Computed values

CoNiAs (P-62m)
functional: r2SCAN
density of electronic states g(E) within roughly 0.4 eV on either side of the Fermi level: 0.799 states/eV per atom

GdKO₂ (R-3m)
functional: PBEsol
remark: without LO-TO splitting
maximum zone-center phonon frequency (no LO-TO splitting): 489 cm⁻¹

Zr₃Hf₂AlC₂ (P3m1), lattice parameters set to Zr₃Ta₂AlC₂ values
functional: r2SCAN
phonon resistivity ρph perpendicular to c at T = 300 K: 28.38 uOhm cm
phonon contribution to the c-axis resistivity at 300 K: 187.4 uOhm cm
electron-phonon coupling constant λ: 0.431
electron mean free path (EMFP) at 300 K: 6.538 nm

KLiGeCl₆ (F-43m)
functional: r2SCAN+rVV10
remark: doubtful
reciprocal of the direction-averaged inverse hole effective mass: 1.257 m_0

Ba₂H₃Cl (P-3m1)
functional: HISS
calculated bandgap: 3.41 eV

1T-SiTe₂
functional: LDA
V/N: 26.0 A^3/atom

InGaAl2SbAs3 (Cm)
functional: r2SCAN
V/N: 25.7 A^3/atom

CdZn₄S₄Te (R3m)
functional: HSE06
calculated bandgap: 1.01 eV

Co2SbAsSe2 (P21)
functional: r2SCAN
lowest zone-centre optic mode frequency (negative when imaginary): 115.1 cm⁻¹

Y3HfAl8 (P3m1)
functional: r2SCAN
formation enthalpy: -0.54 eV atom⁻¹

LaPtBN (P4/nmm)
functional: PBEsol
bulk modulus B0: 185 GPa

ZrTa₅Pt₂ (P-4m2)
functional: EAM (force field)
V/N: 18.6 A^3/atom

Ti₃As₄ (I-43d)
functional: HSE06
V/N: 16.6 A^3/atom

RhNiAs (F-43m)
functional: PBEsol
formation enthalpy: -0.32 eV atom⁻¹

MnCo₃Ga₄ (P4/mmm), +2% [001] uniaxial strain
functional: HSE06
density of electronic states g(E) within roughly 0.2 eV on either side of the Fermi level: 0.295 states/eV per atom
spin polarization ratio near the Fermi energy: -27.46 %
maximum site-projected spin moment: 4.253 μB
strain energy per atom: 0.147 meV per atom
uniaxial stress σ (positive in tension): -0.587 GPa

LiGeNO (R3m)
functional: PBEsol
calculated bandgap: 2.41 eV